[r2SCAN] PtNi2Ge4 in R-3m, rhombohedral: lattice constant a = 3.817 angstrom, c-axis lattice parameter = 25.40 angstrom, mass density = 9.372 g/cc, mean distance to the closest neighbouring atom = 2.444 angstrom
[r2SCAN] ScHf2VC4 in P2/m, monoclinic, -1.5% biaxial strain in the (010) plane: lattice constant a = 5.409 angstrom, unit-cell parameter b = 3.226 angstrom, c-axis lattice parameter = 5.465 angstrom, mass density = 9.232 g/cc, mean distance to the closest neighbouring atom = 2.192 angstrom, minimum first-shell distance around C = 2.135 angstrom
[r2SCAN+rVV10] Hf3TaSe8 in P-3m1, trigonal: lattice constant a = 3.689 angstrom, c-axis lattice parameter = 24.88 angstrom, mass density = 7.634 g/cc, mean distance to the closest neighbouring atom = 2.648 angstrom
[r2SCAN] Sn2PbCdTe4 in Cmmm, orthorhombic: lattice constant a = 8.953 angstrom, unit-cell parameter b = 12.67 angstrom, c-axis lattice parameter = 4.482 angstrom, mass density = 6.973 g/cc, mean distance to the closest neighbouring atom = 3.124 angstrom